Computed values

[r2SCAN+SOC] intermetallic Pt3In (C2/m), neutral nitrogen in an interstitial position (N_i), 32-atom host supercell, Pt-rich regime (remark: doubtful: it includes the strain energy of another functional's geometry): formation enthalpy = 2.92 eV
[r2SCAN] NiAgRuCu2Al5 (Cm) (remark: doubtful: the cell and its end members may not have kept one structure): E_mix (ref. NiAg2Cu2Al5 and NiRu2Cu2Al5, both Cm) = -9.984 meV/atom
[MACE-MPA-0 (machine-learned potential)] Nb7TaAs2P6 (Cm), neutral phosphorus-site vacancy (V_P) (site 1 of 6), 32-atom host supercell, chemical potentials taken from the elemental phases: formation enthalpy = 3.45 eV
[GAM] intermetallic IrSn2 (Fm-3m), palladium substituting for tin (Pd_Sn), 1/16 substitution: N(E) within ~0.4 eV of EF = 0.499 states/eV per atom